Computed values

| compound | case | method | remark | size of the vacuum-level shift from one face to the other [eV] |
|---|---|---|---|---|
| free-standing (100) slab of antipolar orthorhombic (Pbca) HfO2 with 6 cation layers | indexed in a 10.0 × 5.2 × 5.0 Å basis, double-sided H2O adsorption, 1 per side per 26 Å² cell | LDA on r2SCAN+rVV10 geometries | not checked against measurements; sensitive to the arrangement of H | 0.00 |
| slab model of the orthorhombic Pca21 ZrO2 (100) surface (free-standing, 6 cation layers) | bulk P along [001], HCl surface density of 2 per 26 Å² on each of the two faces | r2SCAN on r2SCAN+rVV10 geometries | not checked against measurements; sensitive to the arrangement of H | 0.00 |